Relaxed structures from a DFT study of these cases:
- an O vacancy with added 2 H near the interface of SiO2 on GaN(1-100)
- an O vacancy near the interface of SiO2 on GaN(1-100)

They can include metastable forms and reference structures, such as a clean host or a free molecule. Learned potentials proposed many of the starting structures, and made any amorphous part.

A periodic cell (Ga80H6N80O69Si35, charge +1, net moment 1 μB), relaxed in r2SCAN:
270
Lattice="12.7344 0 0 0 10.3688 0 -0.7418 0.9081 25.2844" pbc="T T T"
N 10.899 4.705 0.412
Ga 10.91 2.732 0.589
N 4.579 4.839 0.631
Ga 10.938 7.937 0.645
Ga 1.398 8.043 0.601
N 10.857 9.891 0.643
N 1.468 10.033 0.596
Ga 1.409 2.795 0.68
N 7.719 4.613 0.698
N 1.402 4.748 0.667
Ga 7.743 8.016 0.692
Ga 4.598 2.882 0.799
Ga 4.555 8.059 0.8
N 4.627 10.013 0.827
Ga 7.737 2.7 0.942
N 7.703 9.983 0.904
Ga 12.525 0.239 1.489
Ga 9.344 5.364 1.541
Ga 12.487 5.425 1.464
N 12.516 2.189 1.571
Ga 2.973 5.481 1.592
N 9.349 7.312 1.625
N 12.554 7.377 1.586
Ga 9.352 0.212 1.719
Ga 2.99 0.281 1.688
N 2.986 2.233 1.683
N 9.411 2.157 1.725
Ga 6.175 5.426 1.652
N 2.925 7.422 1.673
N 6.164 7.369 1.685
Ga 6.153 0.266 1.835
N 6.117 2.206 1.833
N 12.509 4.787 3.349
Ga 12.514 2.824 3.408
N 2.974 4.811 3.437
N 9.352 4.776 3.421
Ga 12.536 8.009 3.418
N 12.531 9.973 3.374
Ga 9.376 2.823 3.516
Ga 2.97 2.855 3.498
N 6.156 4.802 3.497
Ga 2.945 8.026 3.498
Ga 6.162 8.001 3.519
Ga 9.355 7.972 3.46
N 9.355 9.93 3.526
N 2.969 9.983 3.5
Ga 6.152 2.853 3.604
N 6.152 9.949 3.612
Ga 1.355 5.431 4.335
Ga 10.95 5.422 4.341
Ga 7.774 0.229 4.449
Ga 10.967 0.225 4.375
Ga 1.355 0.251 4.365
N 1.36 2.207 4.38
N 7.779 2.188 4.449
N 10.966 2.182 4.411
Ga 4.55 5.445 4.398
Ga 7.772 5.424 4.387
N 1.359 7.382 4.415
N 4.543 7.389 4.428
N 7.766 7.368 4.422
N 10.962 7.371 4.39
Ga 4.543 0.249 4.454
N 4.54 2.204 4.46
Ga 1.365 2.839 6.211
Ga 10.943 2.833 6.229
N 1.367 4.795 6.198
N 4.56 4.799 6.246
N 7.761 4.789 6.238
N 10.941 4.789 6.204
Ga 1.373 8.021 6.245
Ga 10.957 8.012 6.226
N 1.37 9.977 6.216
N 10.953 9.966 6.226
Ga 4.554 2.845 6.269
Ga 7.768 2.835 6.264
Ga 4.548 8.021 6.263
Ga 7.76 8.014 6.252
N 4.547 9.971 6.278
N 7.76 9.965 6.28
Ga 2.952 5.437 7.135
Ga 6.165 5.432 7.15
Ga 9.359 5.427 7.145
Ga 12.521 5.431 7.143
N 2.951 2.199 7.15
N 6.164 2.2 7.168
N 9.358 2.197 7.183
N 12.521 2.196 7.156
N -0.197 7.382 7.207
N 2.954 7.388 7.209
N 6.149 7.382 7.174
N 9.367 7.378 7.158
Ga -0.204 10.609 7.152
Ga 2.949 10.613 7.157
Ga 6.152 10.611 7.158
Ga 9.365 10.61 7.152
Ga -0.228 2.841 8.97
Ga 2.961 2.841 8.961
Ga 6.169 2.846 8.986
Ga 9.341 2.842 9.011
N -0.215 4.799 9.004
N 2.955 4.8 8.986
N 6.167 4.8 9.007
N 9.353 4.792 8.997
Ga -0.185 8.024 9.048
Ga 6.147 8.023 9.003
Ga 9.369 8.026 8.979
N -0.202 9.971 8.997
N 2.957 9.975 8.998
N 6.145 9.972 8.992
N 9.352 9.98 8.994
Ga 2.958 8.031 9.053
N 1.368 2.183 9.86
N 4.566 2.191 9.87
N 10.932 2.209 9.937
Ga 4.557 5.449 9.875
Ga 7.773 5.42 9.93
Ga 10.926 5.426 9.941
Ga 1.372 5.463 9.907
N 7.767 7.371 9.868
Ga 1.38 10.586 9.932
Ga 4.552 10.597 9.905
Ga 7.739 10.633 9.874
Ga 10.945 10.618 9.904
N 7.74 2.221 9.957
N 4.55 7.396 9.992
N 10.951 7.378 9.951
N 1.401 7.405 10.088
Ga 1.351 2.873 11.618
Ga 7.781 8.053 11.647
Ga 4.573 2.849 11.652
N 4.558 4.807 11.712
N 4.53 9.973 11.743
N 7.72 9.998 11.683
N 10.948 9.971 11.728
Ga 7.719 2.849 11.807
Ga 10.924 2.862 11.759
N 1.366 4.836 11.75
N 7.789 4.791 11.799
N 10.903 4.809 11.801
Ga 4.587 8.035 11.844
Ga 10.947 8.024 11.764
N 1.393 9.951 11.776
Ga 1.391 8.026 11.997
N 2.947 2.266 12.512
N -0.176 2.168 12.61
N 9.334 2.165 12.647
Ga 2.981 5.423 12.613
Ga 6.17 5.415 12.649
N 6.255 7.361 12.622
Ga 9.326 10.601 12.599
N 6.085 2.165 12.74
Ga -0.24 5.404 12.741
N 9.324 7.438 12.66
Ga -0.213 10.558 12.7
Ga 2.965 10.612 12.725
Ga 6.142 10.561 12.681
Ga 9.344 5.457 12.817
N -0.247 7.347 12.898
N 3.103 7.329 13.125
H 9.368 2.447 13.629
Si 2.873 2.834 14.13
H 2.842 4.407 14.056
Si -0.012 2.801 14.227
O 5.981 4.468 14.192
O 6.085 9.561 14.21
O 9.172 9.796 14.198
H 2.926 10.389 14.229
Si 5.782 2.894 14.33
O -0.142 4.391 14.255
Si 6.384 7.992 14.274
Si 9.23 8.201 14.268
O -0.207 9.633 14.279
Si 12.163 8.091 14.514
O 9.496 5.026 14.584
O 1.484 2.379 14.769
O 4.255 2.535 14.84
Si 3.644 7.439 14.896
O 7.841 7.621 14.901
O 11.624 1.956 15.041
O 5.232 7.095 14.969
O 10.62 7.773 14.95
O 6.625 2.157 15.45
O 0.2 7.362 15.722
O 3.612 8.872 15.676
O 2.919 6.302 15.805
Si 9.369 4.71 16.162
H 2.553 3.768 16.374
O 7.908 4.116 16.472
Si 11.363 2.288 16.607
O 10.408 3.56 16.625
Si 7.267 2.699 16.834
O 8.238 1.468 17.128
O 9.586 5.885 17.241
O 0.054 2.665 17.251
Si 3.882 9.131 17.285
O 10.761 1.019 17.392
Si 0.117 7.544 17.351
Si 2.812 6.344 17.463
O 0.413 9.122 17.555
O 2.792 10.268 17.659
O 1.263 6.522 17.878
O 3.637 7.655 17.924
O 5.284 9.591 17.975
O 6.309 2.973 18.086
Si 9.35 1.07 18.194
O 3.452 5.054 18.185
O 11.504 7.238 18.16
Si 1.432 9.945 18.487
Si 10.126 6.525 18.622
Si 0.438 2.461 18.813
O 9.017 10.023 18.809
O 0.796 0.916 19.078
O 1.668 3.408 19.103
O 8.966 7.513 19.14
O 9.409 2.243 19.309
O 4.173 2.774 19.42
Si 3.117 3.981 19.373
Si 5.763 2.537 19.539
Si 5.634 9.82 19.578
O 11.949 2.921 19.736
O 1.836 8.938 19.658
O 6.075 0.987 19.802
Si 8.554 8.891 19.849
O 10.442 5.582 19.922
O 6.934 8.944 20.032
Si 10.593 2.385 20.416
O 4.303 9.551 20.485
O 6.418 3.377 20.763
O 3.108 4.651 20.829
Si 2.919 8.749 20.827
O 10.885 0.896 20.935
O 3.332 7.211 20.904
O 8.169 5.319 21.147
O 5.475 5.777 21.213
O 9.415 9.092 21.223
Si 9.77 5.071 21.32
O 10.098 3.487 21.479
Si 6.702 4.764 21.547
Si 3.881 5.861 21.534
O 12.06 8.981 21.77
Si 10.713 9.904 21.792
O 2.065 9.144 22.128
O 10.353 5.761 22.7
Si 0.587 9.287 22.783
O 3.482 5.787 23.112
O 0.324 10.876 23.104
O 6.714 4.672 23.17
O 10.539 10.43 23.303
O 2.637 0.888 23.842
O 8.218 11.043 23.822
O 8.276 6.608 23.941
O 5.435 11.073 23.886
Si 9.883 6.467 24.094
O 5.634 6.816 24.122
O 0.558 8.428 24.149
Si 6.906 5.854 24.249
Si 9.752 1.039 24.281
Si 1.102 1.289 24.254
O 10.097 2.604 24.361
O 0.794 2.853 24.362
Si 4.043 6.623 24.366
O 10.448 7.928 24.362
Si 6.867 1.17 24.544
Si 4.037 1.304 24.499
O 4.082 2.9 24.541
O 3.48 8.104 24.516
H 7.047 8.725 24.469
O 6.961 2.743 24.665
H 0.693 5.996 24.986

A periodic cell (Ga80H6N80O69Si35, charge +2), relaxed in r2SCAN:
270
Lattice="12.7344 0 0 0 10.3688 0 -0.7418 0.9081 25.2844" pbc="T T T"
N 10.898 4.71 0.42
Ga 10.907 2.736 0.593
N 4.578 4.836 0.628
Ga 10.936 7.943 0.649
Ga 1.395 8.046 0.598
N 10.852 9.896 0.649
N 1.462 10.035 0.596
Ga 1.407 2.798 0.68
N 7.718 4.617 0.702
N 1.399 4.75 0.669
Ga 7.74 8.016 0.693
Ga 4.595 2.88 0.798
Ga 4.551 8.056 0.789
N 4.623 10.011 0.827
Ga 7.733 2.702 0.943
N 7.7 9.982 0.908
Ga 12.522 0.243 1.489
Ga 9.343 5.369 1.544
Ga 12.486 5.43 1.465
N 12.514 2.193 1.575
Ga 6.171 5.427 1.649
Ga 2.972 5.482 1.587
N 9.347 7.316 1.629
N 12.553 7.381 1.589
Ga 9.347 0.216 1.722
Ga 2.986 0.282 1.685
N 2.983 2.233 1.685
N 9.407 2.16 1.729
N 2.923 7.423 1.67
N 6.159 7.369 1.685
Ga 6.148 0.267 1.833
N 6.113 2.206 1.836
Ga 12.512 2.829 3.408
N 2.973 4.815 3.438
N 9.35 4.781 3.427
N 12.508 4.792 3.354
Ga 12.534 8.014 3.418
N 12.529 9.978 3.379
Ga 9.373 2.828 3.517
Ga 2.969 2.859 3.496
N 6.153 4.806 3.5
Ga 2.943 8.03 3.493
Ga 6.158 8.004 3.515
Ga 9.352 7.977 3.46
N 9.352 9.934 3.532
N 2.966 9.986 3.503
Ga 6.149 2.857 3.603
N 6.149 9.953 3.616
Ga 1.354 5.437 4.332
Ga 10.949 5.428 4.339
Ga 7.77 0.235 4.448
Ga 10.965 0.231 4.374
Ga 1.353 0.257 4.363
N 1.358 2.213 4.385
N 10.964 2.188 4.417
Ga 4.548 5.45 4.395
Ga 7.769 5.43 4.384
N 1.358 7.387 4.419
N 4.54 7.394 4.43
N 7.763 7.373 4.424
N 10.96 7.377 4.394
Ga 4.54 0.254 4.451
N 4.537 2.208 4.465
N 7.776 2.193 4.454
Ga 1.363 2.847 6.21
Ga 10.941 2.841 6.228
N 1.366 4.803 6.204
N 7.76 4.796 6.242
N 10.94 4.798 6.21
Ga 1.372 8.03 6.242
Ga 7.757 8.022 6.247
Ga 10.955 8.022 6.224
N 1.368 9.985 6.222
N 10.951 9.975 6.233
Ga 7.767 2.843 6.264
Ga 4.553 2.853 6.267
N 4.558 4.806 6.252
Ga 4.547 8.029 6.258
N 4.545 9.979 6.283
N 7.758 9.973 6.286
Ga 2.952 5.447 7.131
Ga 6.164 5.442 7.145
Ga 9.356 5.437 7.139
Ga 12.52 5.443 7.137
Ga -0.206 10.619 7.15
N 2.949 2.209 7.158
N 6.162 2.209 7.174
N 9.358 2.206 7.193
N 12.52 2.206 7.165
N -0.198 7.392 7.214
N 2.952 7.397 7.214
N 6.148 7.391 7.177
N 9.365 7.388 7.162
Ga 2.948 10.622 7.154
Ga 6.15 10.62 7.156
Ga 9.363 10.62 7.151
Ga -0.229 2.856 8.968
Ga 2.964 2.853 8.959
Ga 6.17 2.858 8.983
Ga 9.338 2.853 9.012
N -0.216 4.814 9.013
N 2.956 4.811 8.996
N 6.168 4.812 9.012
N 9.351 4.803 9.002
Ga -0.187 8.038 9.044
Ga 2.96 8.044 9.048
Ga 6.147 8.037 8.997
Ga 9.363 8.041 8.973
N -0.204 9.985 9.007
N 2.955 9.988 9.005
N 6.142 9.985 8.999
N 9.352 9.995 9.005
N 1.365 2.198 9.87
N 4.566 2.204 9.878
Ga 7.772 5.437 9.927
Ga 10.918 5.443 9.924
Ga 1.375 5.479 9.891
Ga 4.564 5.465 9.87
N 7.765 7.386 9.873
Ga 1.38 10.6 9.929
Ga 4.551 10.611 9.906
Ga 7.734 10.649 9.875
Ga 10.944 10.635 9.903
N 7.739 2.236 9.967
N 10.936 2.225 9.955
N 4.549 7.41 9.995
N 10.948 7.393 9.958
N 1.4 7.418 10.098
Ga 1.363 2.884 11.615
Ga 7.773 8.073 11.646
Ga 4.586 2.863 11.652
N 4.564 4.82 11.716
N 7.715 10.018 11.69
N 10.947 10.003 11.745
Ga 7.715 2.868 11.809
Ga 10.911 2.873 11.765
N 1.362 4.847 11.768
N 7.796 4.81 11.805
N 10.9 4.82 11.811
Ga 4.592 8.057 11.835
Ga 10.925 8.058 11.756
N 1.393 9.98 11.789
N 4.526 9.993 11.754
Ga 1.405 8.054 11.989
N 2.948 2.286 12.523
Ga -0.247 5.479 12.615
Ga 2.996 5.457 12.591
N 6.251 7.379 12.625
Ga 9.311 10.624 12.604
N -0.161 2.215 12.658
N 9.333 2.188 12.663
Ga 6.175 5.434 12.651
N 9.318 7.464 12.668
Ga -0.21 10.551 12.711
Ga 2.973 10.626 12.741
Ga 6.14 10.577 12.694
N 6.083 2.183 12.757
Ga 9.332 5.486 12.828
N -0.253 7.375 12.892
N 3.094 7.348 13.113
H 9.353 2.467 13.646
H 2.858 4.45 14.038
Si 2.907 2.887 14.115
O 6.037 4.488 14.2
O 6.068 9.572 14.22
O 9.157 9.828 14.207
Si 0.02 2.727 14.277
Si 5.8 2.921 14.347
O -0.175 4.418 14.297
Si 6.371 8.004 14.279
Si 9.213 8.233 14.274
O -0.173 9.627 14.304
H 2.911 10.443 14.253
Si 12.151 8.093 14.519
O 9.582 5.066 14.594
O 1.525 2.524 14.843
O 4.26 2.621 14.87
Si 3.631 7.431 14.885
O 7.831 7.636 14.904
O 5.22 7.094 14.962
O 10.607 7.817 14.958
O 11.65 1.939 15.094
H -0.148 4.915 15.134
O 6.606 2.146 15.47
O 0.142 7.24 15.693
O 3.58 8.853 15.673
O 2.896 6.267 15.759
Si 9.386 4.725 16.165
O 7.944 4.083 16.413
O 10.484 3.609 16.605
Si 11.37 2.288 16.667
Si 7.282 2.691 16.838
O 8.262 1.465 17.121
O 0.073 2.667 17.278
O 9.566 5.883 17.262
Si 0.112 7.479 17.338
Si 3.873 9.087 17.287
O 10.76 1.022 17.43
Si 2.806 6.28 17.424
O 0.455 9.047 17.487
O 2.792 10.231 17.673
O 1.246 6.43 17.828
O 3.616 7.595 17.895
O 5.28 9.533 17.964
O 6.369 3.01 18.109
O 3.418 4.957 18.095
Si 9.337 1.069 18.227
O 11.504 7.21 18.157
Si 1.426 9.879 18.476
Si 10.118 6.521 18.645
Si 0.452 2.4 18.843
O 8.989 10.029 18.839
O 0.735 0.83 19.047
O 1.722 3.278 19.141
O 8.97 7.521 19.152
O 9.412 2.265 19.313
Si 3.136 3.953 19.36
O 4.237 2.796 19.459
Si 5.82 2.534 19.554
O 1.828 8.864 19.64
Si 5.628 9.809 19.564
O 6.112 0.969 19.743
O 11.964 2.887 19.751
O 10.451 5.578 19.934
Si 8.535 8.885 19.876
O 6.913 8.922 20.043
Si 10.594 2.379 20.433
O 4.274 9.601 20.45
O 6.492 3.326 20.797
O 3.073 4.713 20.766
Si 2.92 8.757 20.824
O 10.854 0.881 20.934
O 3.417 7.25 20.939
O 8.184 5.316 21.156
O 5.482 5.709 21.195
O 9.394 9.082 21.247
Si 9.782 5.069 21.339
O 10.117 3.487 21.493
Si 3.897 5.857 21.527
Si 6.728 4.735 21.563
O 12.047 8.982 21.772
Si 10.697 9.896 21.807
O 2.049 9.165 22.105
O 10.363 5.764 22.712
Si 0.578 9.296 22.78
O 3.492 5.763 23.102
O 0.316 10.885 23.099
O 6.734 4.668 23.183
O 10.537 10.434 23.314
O 2.631 0.885 23.843
O 8.215 11.043 23.826
O 8.28 6.616 23.946
O 5.43 11.069 23.887
Si 9.886 6.473 24.104
O 5.633 6.81 24.113
O 0.562 8.436 24.144
Si 9.746 1.043 24.289
Si 1.097 1.292 24.253
Si 6.912 5.859 24.254
O 10.091 2.608 24.365
O 0.792 2.856 24.363
Si 4.042 6.612 24.357
O 10.454 7.933 24.368
Si 6.862 1.167 24.546
Si 4.032 1.301 24.498
O 4.077 2.897 24.541
O 3.475 8.092 24.508
H 7.042 8.722 24.471
O 6.952 2.74 24.67
H 0.689 5.996 24.986

A periodic cell (Ga80H6N80O69Si35, charge +1, net moment 1 μB), relaxed in r2SCAN:
270
Lattice="12.7344 0 0 0 10.3688 0 -0.7418 0.9081 25.2844" pbc="T T T"
N 10.898 4.727 0.4
Ga 10.911 2.754 0.578
Ga 10.937 7.96 0.638
Ga 1.391 8.065 0.639
N 10.858 9.914 0.641
N 1.474 10.054 0.605
Ga 1.41 2.818 0.677
N 7.716 4.633 0.704
N 1.404 4.769 0.668
N 4.585 4.862 0.676
Ga 7.739 8.038 0.675
Ga 4.601 2.904 0.805
Ga 4.554 8.089 0.819
N 4.63 10.039 0.824
Ga 7.737 2.718 0.929
N 7.705 10.006 0.89
Ga 12.524 0.26 1.485
Ga 9.345 5.383 1.531
Ga 12.483 5.443 1.455
N 12.515 2.208 1.562
Ga 2.967 5.5 1.605
N 9.342 7.33 1.604
N 12.539 7.392 1.593
Ga 9.351 0.232 1.709
Ga 2.994 0.303 1.689
N 9.411 2.175 1.71
N 2.986 2.251 1.677
Ga 6.183 5.447 1.67
N 2.923 7.44 1.683
N 6.169 7.39 1.681
Ga 6.159 0.285 1.827
N 6.122 2.222 1.827
N 12.502 4.796 3.337
Ga 12.509 2.836 3.398
N 2.968 4.819 3.44
N 9.346 4.786 3.404
Ga 9.346 7.984 3.436
Ga 12.522 8.02 3.415
N 12.526 9.983 3.365
Ga 9.372 2.835 3.501
Ga 2.967 2.866 3.494
N 6.156 4.811 3.502
Ga 2.941 8.039 3.501
Ga 6.163 8.014 3.511
N 9.349 9.94 3.51
N 2.968 9.995 3.496
Ga 6.154 2.863 3.598
N 6.152 9.961 3.601
Ga 1.345 5.437 4.323
Ga 10.94 5.428 4.323
Ga 7.773 0.238 4.437
Ga 10.959 0.234 4.359
Ga 1.35 0.259 4.352
Ga 4.543 0.258 4.442
N 1.354 2.213 4.365
N 4.539 2.21 4.447
N 7.78 2.195 4.437
N 10.959 2.188 4.395
Ga 7.774 5.431 4.378
Ga 4.547 5.451 4.39
N 1.349 7.386 4.396
N 4.544 7.395 4.409
N 7.768 7.374 4.403
N 10.944 7.376 4.367
Ga 1.355 2.837 6.196
Ga 10.929 2.832 6.213
N 1.353 4.791 6.18
N 4.556 4.795 6.231
N 7.76 4.785 6.221
N 10.921 4.785 6.179
Ga 1.359 8.02 6.218
Ga 4.549 8.02 6.239
Ga 7.76 8.015 6.229
Ga 10.932 8.013 6.196
N 1.361 9.975 6.197
N 10.937 9.965 6.204
Ga 4.551 2.843 6.256
Ga 7.766 2.834 6.253
N 4.546 9.969 6.262
N 7.757 9.964 6.262
N 2.945 2.193 7.129
N 12.509 2.19 7.131
Ga 2.944 5.43 7.105
Ga 6.165 5.426 7.126
Ga 9.349 5.422 7.134
Ga 12.499 5.424 7.109
N 6.155 7.374 7.134
N 9.355 7.373 7.147
N 12.51 7.373 7.145
Ga 2.943 10.607 7.132
Ga 6.151 10.608 7.14
Ga 9.356 10.605 7.141
Ga 12.516 10.607 7.122
N 6.161 2.194 7.151
N 9.351 2.191 7.176
N 2.948 7.379 7.156
Ga -0.249 2.826 8.945
Ga 2.952 2.829 8.94
Ga 6.167 2.831 8.97
Ga 9.331 2.829 9.006
N -0.255 4.778 8.96
N 2.945 4.785 8.954
N 6.171 4.782 8.976
N 9.337 4.778 8.982
Ga -0.229 8.012 8.968
Ga 2.948 8.011 8.991
Ga 6.157 8.013 8.955
Ga 9.352 8.015 8.971
N -0.225 9.96 8.957
N 2.95 9.956 8.968
N 6.146 9.961 8.97
N 9.341 9.969 8.981
N 1.353 2.162 9.822
N 4.558 2.17 9.845
Ga 1.335 5.433 9.835
Ga 4.563 5.427 9.825
N 10.924 2.194 9.933
Ga 7.763 5.405 9.92
Ga 10.905 5.41 9.926
N 1.343 7.377 9.933
N 4.567 7.374 9.893
N 7.752 7.357 9.866
N 10.938 7.362 9.926
Ga 1.363 10.575 9.88
Ga 4.546 10.581 9.871
Ga 7.732 10.616 9.869
Ga 10.936 10.603 9.886
N 7.729 2.204 9.955
Ga 1.321 2.812 11.59
Ga 4.575 2.801 11.635
N 1.308 4.762 11.666
N 4.571 4.753 11.657
Ga 4.596 8.022 11.719
Ga 7.764 8.025 11.654
Ga 10.941 8.001 11.743
N 1.364 9.947 11.716
N 10.943 9.95 11.705
N 4.537 9.961 11.709
N 7.715 9.973 11.679
Ga 7.708 2.837 11.806
Ga 10.917 2.844 11.758
N 7.774 4.779 11.79
N 10.876 4.79 11.789
Ga 1.312 8.012 11.782
Ga 2.943 5.359 12.428
N 2.932 2.217 12.5
N 2.961 7.273 12.526
N -0.186 2.143 12.63
N 9.324 2.146 12.641
Ga 6.149 5.395 12.635
N 6.21 7.343 12.648
N 9.328 7.411 12.645
Ga 9.325 10.582 12.581
Ga -0.252 5.386 12.695
Ga -0.221 10.534 12.683
Ga 2.948 10.544 12.694
Ga 6.134 10.545 12.669
N 6.075 2.149 12.755
Ga 9.324 5.428 12.832
N -0.233 7.327 12.857
H 3.004 7.544 13.544
H 9.356 2.423 13.625
H 2.845 4.445 13.958
Si 2.869 2.859 14.084
Si -0.014 2.811 14.239
O -0.195 4.397 14.227
O 5.999 4.467 14.189
Si 9.297 8.185 14.248
O 6.114 9.559 14.204
O 9.267 9.78 14.187
H 2.938 10.216 14.192
Si 5.775 2.898 14.344
Si 6.434 7.997 14.291
O -0.171 9.607 14.259
Si 12.227 8.06 14.501
O 9.377 4.962 14.605
O 1.502 2.48 14.798
O 4.229 2.598 14.84
O 7.907 7.634 14.88
O 10.682 7.713 14.917
O 11.677 1.942 15.095
O 5.422 7.108 15.182
O 6.581 2.153 15.486
Si 3.895 7.544 15.459
O 0.275 7.396 15.758
O 3.961 9.009 16.134
Si 9.31 4.67 16.196
O 3.176 6.349 16.265
O 10.38 3.53 16.62
O 7.865 4.072 16.612
Si 11.373 2.285 16.65
Si 7.259 2.613 16.883
O 8.308 1.419 17.053
O 9.572 5.876 17.237
O 0.036 2.707 17.333
O 10.795 1.001 17.445
Si 0.156 7.581 17.393
O 0.515 9.142 17.633
Si 3.974 9.252 17.731
Si 2.859 6.431 17.872
O 1.263 6.582 18.043
O 2.845 10.375 18
O 11.486 7.287 18.114
Si 9.356 1.064 18.201
O 6.333 2.691 18.187
O 3.633 7.777 18.35
O 5.378 9.691 18.371
O 3.466 5.126 18.571
Si 10.113 6.564 18.595
Si 1.415 9.985 18.671
Si 0.395 2.486 18.898
O 8.933 10.079 18.896
O 8.955 7.567 19.102
O 0.667 0.926 19.185
O 1.679 3.358 19.202
O 9.396 2.277 19.277
O 4.191 2.723 19.523
Si 3.112 3.904 19.584
Si 5.777 2.477 19.685
O 11.913 2.994 19.807
O 10.417 5.64 19.914
Si 8.583 8.895 19.924
O 1.781 9.008 19.875
Si 5.685 9.815 19.977
O 6.046 0.994 20.254
O 7.003 8.931 20.32
Si 10.535 2.435 20.429
O 6.449 3.471 20.766
O 4.333 9.397 20.79
O 10.831 0.947 20.963
O 3.13 7.076 20.97
Si 2.884 8.662 20.994
O 3.095 4.467 21.088
O 8.125 5.456 21.148
O 9.509 9.052 21.247
Si 9.721 5.141 21.306
O 5.391 5.81 21.271
O 9.983 3.543 21.459
Si 6.678 4.853 21.561
Si 3.802 5.793 21.645
O -0.639 9.015 21.78
Si 10.751 9.937 21.81
O 2.082 9.061 22.317
O 10.33 5.801 22.688
Si 0.573 9.275 22.855
O 0.335 10.874 23.131
O 6.718 4.718 23.179
O 3.441 5.779 23.224
O 10.562 10.448 23.323
O 2.644 0.928 23.839
O 8.228 11.062 23.812
O 5.439 11.1 23.877
O 8.266 6.652 23.957
Si 9.873 6.499 24.089
O 5.621 6.846 24.142
O 0.475 8.417 24.213
Si 9.759 1.061 24.281
Si 1.11 1.311 24.265
O 10.105 2.626 24.349
Si 6.9 5.892 24.265
O 0.789 2.872 24.361
Si 4.039 6.65 24.425
O 10.438 7.958 24.355
Si 6.875 1.193 24.53
Si 4.046 1.333 24.496
O 4.098 2.929 24.545
O 3.471 8.128 24.547
H 7.028 8.762 24.451
O 6.973 2.766 24.648
H 0.699 6.024 24.989
